DFT results

SnMgCuAgTe4 [I-4, tetragonal], +2% strain applied along the [001] axis by DFT-PBEsol → frequency of the lowest Γ-point optical mode (negative values denote imaginary frequencies) 35.30 cm^-1
SnSrF6 [R-3m, rhombohedral] by LDA+U → frequency of the lowest Γ-point optical mode (negative values denote imaginary frequencies) -93.78 cm^-1
PtSrO3 [Imma, orthorhombic], ε_biax = -2% in the (100) plane by DFT-HSE06 → frequency of the lowest Γ-point optical mode (negative values denote imaginary frequencies) 64.95 cm^-1
Zr2NbC [Cmcm, orthorhombic], ε_biax = +1% in the (010) plane by DFT-r2SCAN → frequency of the lowest Γ-point optical mode (negative values denote imaginary frequencies) 64.74 cm^-1